Calculated properties

Within r²SCAN+rVV10, a C atom (in C2H5Al; bonded to 3 H and Al) of reacted AlMe2Cl (split into C2H5Al (on Ta), H (on Ta) and Cl (on Ta)) on adsorbate-free Ta(110) (areal coverage of 0.81 per square nanometer) (remark: other products may be lower) is found to have a length of the C–H bond of 1.09 Å, a length of the C–Al bond of 1.95 Å and a vertical distance above the highest heavy atom of the adsorbate-free surface of 4.2 Å. S_Pt in Pt was studied in RPBE (remark: the same calculation in PBEsol missed its lab check), where its P_min, lowest principal value of the elastic dipole tensor Pij (P > 0 for expansion) equals 3.9 eV, its intermediate principal elastic dipole component (sign convention: positive = expansive) equals 5.4 eV and its largest principal value of the elastic dipole tensor (positive for lattice expansion) equals 5.4 eV. Within harmonic transition-state theory on optB88-vdW//rev-vdW-DF2, the reaction AlH(CH3)2* → Al(CH3)2* + H* on Al-terminated θ-CuAl2(001) precovered with 2.2 hfac per nm² (1.83 nm² cell, hfac: hexafluoroacetylacetonate) (remark: the same calculation in rev-vdW-DF2 missed its lab check on clean surfaces' barriers; the layer rearranges into a lower form than its reference; the layer has a lower arrangement that the search missed; counts from the reactant's rearranged layer; the search may have missed a lower arrangement of the layer) is found to have a log10(k1/s⁻¹), forward step, T = 200 °C of 7.7, a log10(k1/s⁻¹), forward step, T = 300 °C of 8.7, a log10(k1/s⁻¹), forward step, T = 400 °C of 9.4 and a log10(k_rev/s⁻¹) at 300 °C, per site at unit coverages of 11.1. Within LDA on r²SCAN+rVV10 geometries, a freestanding (110)-oriented monoclinic Hf0.5Zr0.5O2 (P21/c) thin film with a thickness of 8 cation layers (Hf and Zr ordered in alternating planes, 1 × (O → 2 Cl) per face per 38 Å² surface cell) (remark: not checked against measurements) is found to have a surface formation energy (mean of both faces, relative to the crystal and free HCl and H2O at 0 K) of 0.70 J/m2, a formation energy relative to bulk monoclinic P21/c and gas-phase HCl and H2O at 0 K of 208.7 meV per cation, a total energy of the corresponding bulk phase relative to the bulk m-phase (P21/c) of 0.3 meV per cation, a reaction energy relative to the bare film per O replaced by 2 Cl, consuming HCl and releasing H2O (negative if favorable) of -2.241 eV and an abs(E_vac(top face) − E_vac(bottom face)) of 0.12 eV. interstitial-type H defect near the boundary of non-crystalline La2O3 on non-crystalline HfO2 (depth of 0.7 Å in amorphous La2O3 from interface 1, 1 O neighbor(s) in charge state +1, 1 Hf and 2 La neighbor(s) in charge state -1) was studied in HSE06 (remark: one site in one model; not converged with the cell's size; its depth differs with its charge; this method missed its lab check), where its effective correlation energy U_eff at charge state 0 equals -3.57 eV. Within HSE06+D3(BJ)//r²SCAN+rVV10, Mn_2 cluster on monolayer MoTe2 (putative global minimum, unreacted with the surface) (remark: the same calculation in r2SCAN+rVV10 missed its lab check; an atom lies within the surface; includes the cost of raising sunken adatoms to the surface; rests on an intact structure that is metastable against reacting with the surface; its magnetic state differs between methods; the flat form isn't level) is found to have an average adatom–adatom binding energy per atom of the cluster, isolated-adatom reference (positive = attractive) of -0.50 eV and a single-atom removal energy, referenced to an isolated adatom on the surface of -1.01 eV. Within PBE0-D3(BJ) on r²SCAN+rVV10 geometries, the reaction Si-O + HF → Si-F + H-O of one molecule with one Si-O bond in amorphous-phase Y2Si2O7 (one site selected for a low-lying product, d(Si–O) = 1.65 Å, attacked Si with 4 O neighbors, leaving O with 1 Si and 2 Y, ∠ at O = 92° and 122° from this bond) (remark: a learned potential made the glass; the molecule falls apart with no barrier) is found to have a computed product-state energy gap of the cell at the Gamma point of 6.67 eV. Fe on Ga's site next to In on Ga's site in wurtzite GaN [P63mc] (net spin 5 μB at charge 0 and 4 μB at charge -1, in a metastable form at charge -1) was studied in r²SCAN (remark: one charge would lose its carrier to a band; such energies were too low in their lab check), where its E_abs for electron photoemission to the conduction band from q = -1 (vertical) equals 0.33 eV and its photon energy of vertical emission on hole capture at charge -1, if radiative equals 2.03 eV. PH3 on clean amorphous Al2O3 (associative (non-dissociative) adsorption at 0.90 nm⁻²) was studied in r²SCAN+rVV10 (remark: one small patch, and a learned potential made the glass), where its adsorption-induced deformation energy of the surface equals 0.29 eV, its adsorbate distortion energy equals 0.08 eV, its interaction energy of the deformed adsorbate and surface equals -1.22 eV, its ΔEc,nl on adsorption (nonlocal dispersion term) equals -0.18 eV, its ΔE_ZPE on adsorption equals 0.09 eV and its highest normal-mode wavenumber of the adsorbate in the harmonic approximation equals 2493 cm⁻¹. The reaction In(CH3)2* → InCH3* + CH3* (decomposition of an adsorbed fragment; the group's CH3 moves to a surface Ga atom that is three or more bonds from its site, and its In atom bonds to a surface Ga atom that is three or more bonds from its site) at two bonded surface atoms (Ga-CH3 and P-In(CH3)2) on otherwise clean (110)-oriented GaP surface (surface supercell of 1.25 nm²) was studied in r²SCAN+rVV10, where its transition-state interatomic distance of the C–Ga bond made in the reaction equals 2.02 Å, its transition-state interatomic distance of the In–Ga bond made in the reaction equals 3.26 Å, its TS bond length of the In–C bond that is cleaved equals 2.94 Å and its lower bound on the imaginary frequency of the transition state equals 29 cm⁻¹. Within PBEsol, the band of the bend of OH bonded to Si (mixed with the motion of the slab's own bonds; the lower in wavenumber of 2 such; one mode per cell) at the reacting site before the step O-H* + SiHCl3 → O-SiHCl2* + HCl on amorphous SiO2 surface carrying 4.1 × 10¹⁴ OH/cm² (simulation cell of 1.5 nm²) (remark: not checked against measurements; one small patch, and a learned potential made the glass; less sure, as it couples to atoms that were held; rough, from few k-points) is found to have an infrared intensity per cell, sum of the two in-plane polarizations of 380 km/mol. Within r²SCAN, fcc Cu symmetric tilt Σ5 (310)/[001] GB with V solute (solute on the Cu site 1.6 Å away from the interface plane, boundary area of 0.81 nm² per solute atom) (remark: this method missed its lab check) is found to have a solute segregation energy, referenced to a substitutional site in bulk Cu (negative values favour segregation) of -0.13 eV. Within r²SCAN+rVV10, wurtzite GaN with Zn on 16.7% of the cation sites and Si on 16.7% of the cation sites ((0001) film at 0% biaxial strain, one quasi-random Ga32Zn8Si8N48 cell, uniform polarization reversal through the layered hexagonal structure) (remark: not checked against measurements) is found to have a polarization switching barrier of 565.2 meV per formula unit, an end-point energy difference of the switching path (final minus initial) at fixed dopant arrangement of 1.9 meV per formula unit and a Ps = ΔP/2 along the c axis of 137.2 μC/cm². An ordered monolayer of the alcohol C12H26O (R-OH → RO* + ½ H2, R = dodecyl) on bare Au(111) substrate (Γ = 3.92 molecules nm⁻², 2/cell) was studied in rev-vdW-DF2 (remark: this kind of calculation missed its lab check; such changes were mostly too negative; without the herringbone reconstruction), where its work function change upon coating equals -0.76 eV. A Ga atom (bonded to 4 O at 1.81 to 1.86 Å) in amorphous InGaZnO_x (In/Ga/Zn molar ratio 1/3/6) (no defects, quench #8) was studied in HSE06 on r²SCAN geometries (remark: such values missed their lab check; a learned potential made the glass), where its C_Q (e²qQ/h) of ⁷¹Ga equals 18.2 MHz. the elementary step HCHO* → CH2* + O* on Cl-covered Ru(0001) with 5.9 preadsorbed Cl atoms per nm² (A = 1.02 nm²) was studied in r²SCAN+rVV10//rev-vdW-DF2 (remark: the same calculation in rev-vdW-DF2 missed its lab check on clean surfaces' barriers; any barrier to entering the layer is left out), where its transition-state energy relative to the gas-phase reactant equals -0.07 eV. the aqueous cleavage of the Si-O bond of Si-OH at a corner of the cube Si8O12, whose other corners bear H (a cluster model of SiO2) by HF2⁻ (3 further explicit waters, etchant at 1 mol/L, associative path) was studied in LC-ωPBE-D3(BJ)/SMD//B3LYP-D4 (remark: this method missed its lab check; the change with temperature is unreliable), where its log10 of the reaction rate per bond in 1/s from the Eyring equation at 80 °C with 1 M etchant equals 2.1. Within RPBE ΔSCF on r²SCAN+rVV10 geometries, a surface W atom (bonded to 10 W, and to S of the adsorbate; level with the adsorbate-free surface's top heavy atom; one of 4 alike) beside reacted COS (split into CO (on W) and S (on W)) on adsorbate-free W(110) (areal coverage of 0.88 per square nanometer) (remark: its lab check passed, but had no case like this; other products may be lower) is found to have a W 4f7/2 core-level binding energy relative to EF (calibrated against one experimental peak) of 31.28 eV and a W 4f7/2 binding energy shift relative to the substrate peak of -0.12 eV. Within LAK on r²SCAN geometries, a Ga atom (with a share of the trapped electrons; neighbours O at 1.88, 1.94 and 1.96 Å; nearest metal Ga at 2.59 Å; 1.41 Å from the defect) at an O vacancy (charge 0; the missing O was bonded to 3 Ga and 1 Zn; nearest metals Ga at 1.4 Å, Ga at 1.8 Å, Ga at 2.4 Å, Zn at 2.5 Å and Ga at 3.7 Å) in amorphous InGaZnO_x (In/Ga/Zn molar ratio 1/4/1) (remark: such values missed their lab check; a learned potential made the glass) is found to have a C_Q (e²qQ/h) of ⁷¹Ga of 24.8 MHz and an EFG asymmetry parameter η of 0.76. A primary O recoil in InGaZnO4 (layered Ga/Zn-ordered structure (b < a < c), PKA bonded to 2 Ga and 2 Zn, 182-atom supercell at 0 K, recoil along [0.73 1 0.09], 38° from aiming at a bonded neighbour, passing 0.5 Å from the O atom 3.2 Å ahead, one trajectory after a 15.7 eV recoil) was studied in r²SCAN molecular dynamics, where its final PKA displacement equals 2.9 Å. orthorhombic Pca2_1 Hf0.5Zr0.5O2:Sr (3.12% of cation sites) with compensating vacancies on 1.56% and additional uncompensated vacancies on 3.12% of the O sites (0 GPa, Zr16Hf15SrO61 quasirandom supercell, single configuration, single domain, 1-axis on the long axis, 3-axis on the polarization vector as defined from cubic fluorite) was studied in HSE06 (remark: not checked against measurements), where its piezoelectric strain coefficient d33 equals -1.5 pm/V, its piezoelectric strain coefficient d31 equals -2.0 pm/V, its piezoelectric strain coefficient d32 equals -1.9 pm/V, its piezoelectric strain coefficient d15 equals 1.1 pm/V, its piezoelectric strain coefficient d24 equals 8.1 pm/V and its substrate-clamped piezoelectric response d33,f along c equals -2.68 pm/V. Within optB88-vdW//rev-vdW-DF2, the surface reaction HCOOH(ads) → HCOO(ads) + H(ads) on Rh(111) precovered with 1.9 ethylcyclopentadienyl groups per nm² (A = 1.57 nm²) (remark: the same calculation in rev-vdW-DF2 missed its lab check on clean surfaces' barriers; any barrier to entering the layer is left out) is found to have a transition-state energy relative to the gas-phase reactant of -0.57 eV. Within HSE06 ΔSCF, an Al atom (bonded to 5 O at 1.81 to 1.92 Å; 2.3 Å from the defect's centre; 4.4 Å into the amorphous Al2O3 from the interface at the Ga face (0001) of GaN) at interstitial H (charge +1; 5.3 Å into the amorphous Al2O3 from the interface at the N face (000-1) of GaN) in a stack of Al2O3-on-GaN heterostructure with (0001) substrate orientation (remark: atoms' shifts narrowly missed their lab check; one small model of the interface; the glass has partly ordered; includes a wider rearrangement of the stack; the frozen core made Al's shifts 12% off in test molecules) is found to have a defect-induced shift in the Al 2p binding energy of the same atom of 0.16 eV. A C atom (in a molecule with no bond to the surface; bonded to H and 2 C; one of 5 alike) of intact adsorbed benzaldehyde on Si(100)-(2×1), with one OH and one H on each dimer, and every OH on the same side of the row (coverage 0.85 per nm²) was studied in HSE06 ΔSCF on r²SCAN+rVV10 geometries (remark: not checked against measurements; the surface is metastable, as it has a lower form; at best metastable, as a reacted form is lower; less sure, as electrons probably drifted into a level that the hole pulls down), where its core-level C 1s binding-energy shift (relative to C bonded to H and 2 C in gaseous benzaldehyde, a mean over 5 such atoms) equals -0.72 eV.